Computed values

a (11-20)-oriented Ba2AuP surface (space group R-3m) (film thickness 13.9 Å) was studied in DFT-r2SCAN, where its EA equals 2.56 eV.
Within DFT-HSE06, the (100) surface of Fr4OCl2 (space group I4/mmm) (11.6 Å film) is found to have an EA of 1.17 eV.
Within DFT-r2SCAN, a (100)-oriented Ag2GeS2Te surface (space group Imm2) (film thickness 8.3 Å) is found to have an EA of 4.34 eV.
Within HISS, a (010)-oriented FeSbSe surface (space group P2_1/c) (film thickness 9.0 Å) is found to have an EA of 4.38 eV.
a (001)-oriented LaVO4 surface (space group I4_1/a) (film thickness 14.8 Å) was studied in DFT (LDA), where its EA equals 4.09 eV.
Within DFT-PBEsol, a (11-20)-oriented KPF6 surface (space group R-3) (film thickness 14.6 Å) is found to have an EA of 1.95 eV.
a (11-20)-oriented CdAlSbSe surface (space group R3m) (film thickness 6.5 Å) was studied in DFT-PBEsol, where its EA equals 4.37 eV.
A cobalt-on-manganese substitution in a sheet of Ca2MnI6 (1/4 substitution) was studied in r2SCAN+rVV10, where its EA equals 4.99 eV.
Within DFT-HSE06, a (110)-oriented LaOH surface (space group F-43m) (film thickness 7.9 Å) is found to have an EA of 0.82 eV.
Within DFT-HSE06, a (010)-oriented VCoNi2Si5 surface (space group Imm2) (film thickness 3.8 Å) is found to have an EA of 4.35 eV.
A sheet of Ge2AlTaO6 (space group R3) (2 layers) was studied in mTASK (remark: doubtful), where its EA equals 2.51 eV.
a (110)-oriented NaCuC2 surface (space group P4/mmm) (film thickness 7.9 Å) was studied in DFT-PBEsol, where its EA equals 3.91 eV.
The (110) surface of Ga2SiSe (space group I-42d) (4.0 Å film) was studied in r2SCAN+rVV10, where its EA equals 3.85 eV.
Within DFT-PBEsol, a (100)-oriented AgPb2ClBr4 surface (space group C2/m) (film thickness 11.9 Å) is found to have an EA of 4.44 eV.
a (110)-oriented brannerite UTi2O6 surface (film thickness 10.3 Å) was studied in DFT-r2SCAN, where its EA equals 3.79 eV.
a (110)-oriented AlVO4 surface (space group Cmcm) (film thickness 13.6 Å) was studied in DFT-r2SCAN, where its EA equals 6.52 eV.